First-principles data

Crystal	Symmetry	Case	Method	Remark	Result
Mg2PBr	R3m	(11-20) biaxial strain, ε = -1%	GGA-PBE	-	energy relative to the unstrained cell 0.660 meV/atom; mean in-plane stress, positive in tension -0.360 GPa
α-titanium	P63/mmc	(0001) biaxial strain, ε = -0.5%	MEAM (force field)	-	energy relative to the unstrained cell 0.580 meV/atom; mean in-plane stress, positive in tension -1.081 GPa
K2NiF4-type barium orthostannate	-	(001) biaxial strain, ε = +3%	RPBE	-	energy relative to the unstrained cell 15.10 meV/atom; mean in-plane stress, positive in tension 4.324 GPa
double perovskite Ba2CoMoO6	-	(001) biaxial strain, ε = -1%	r²SCAN	doubtful: the cells may differ in a second way, such as a distortion that only some of them made, so their differences needn't come from the stated change	energy relative to the unstrained cell -17.69 meV/atom; mean in-plane stress, positive in tension -0.212 GPa; density of states within about 0.2 eV of the Fermi level 0.196 states/eV per atom
PbSbAsO6	P312	(0001) biaxial strain, ε = -2.4%	LDA	-	energy relative to the unstrained cell 15.68 meV/atom; mean in-plane stress, positive in tension -7.739 GPa
ZrHf2NbN4	Cmmm	+1.2% uniaxial strain along [010]	MACE-MPA-0 (machine-learned potential)	-	energy relative to the unstrained cell 2.185 meV/atom; uniaxial stress, positive in tension 4.936 GPa
GeSiO4	Cmmm	ε_biax = +3% in the (001) plane, all other strains zero	rigid-ion Morse (force field)	-	energy relative to the unstrained cell 27.00 meV/atom; mean in-plane stress, positive in tension 14.53 GPa
Pb6SeS5	C2/m	(010) biaxial strain, ε = +1.5%	PET-OMat-S (machine-learned potential)	-	energy relative to the unstrained cell 3.341 meV/atom; mean in-plane stress, positive in tension 1.275 GPa
Si5Ge4Sn	R3m	(0001) biaxial strain, ε = -0.8%	PET-OMAD-S (machine-learned potential)	-	energy relative to the unstrained cell 1.329 meV/atom; mean in-plane stress, positive in tension -1.216 GPa
carbon	-	atomically thin sheet, uniaxial strain of +1% in the sheet plane, transverse to the shortest primitive vector	MACE-MPA-0 (machine-learned potential)	-	energy relative to the unstrained cell 2.295 meV/atom; uniaxial stress, positive in tension 2.826 N/m
NbMoSe2Te2	-	atomically thin sheet, in-plane εxx = εyy = -1.5%	MACE-MPA-0 (machine-learned potential)	-	energy relative to the unstrained cell 4.063 meV/atom; mean in-plane stress, positive in tension -1.250 N/m
Li2TaNbO6	R3	+2.25% biaxial strain in the (10-10) plane	GGA-PBEsol	-	energy relative to the unstrained cell 4.270 meV/atom; mean in-plane stress, positive in tension 2.924 GPa
rhombohedral perovskite BiAlO3	-	(0001) biaxial strain, ε = -1%	GGA-PBEsol	-	energy relative to the unstrained cell 2.862 meV/atom; mean in-plane stress, positive in tension -4.241 GPa
La5AgPb3	P63/mcm	(10-10) biaxial strain, ε = +2.4%	GGA-PBE	-	energy relative to the unstrained cell 7.597 meV/atom; mean in-plane stress, positive in tension 1.523 GPa
Ge4ScBi3Te10	Pm	(001) biaxial strain, ε = -0.75%	r²SCAN	doubtful	energy relative to the unstrained cell 1.183 meV/atom
Zr2GeSiO8	I-4	ε = +2.4% along [110], all other strain components zero	rigid-ion Morse (force field)	-	energy relative to the unstrained cell 8.591 meV/atom; uniaxial stress, positive in tension 10.84 GPa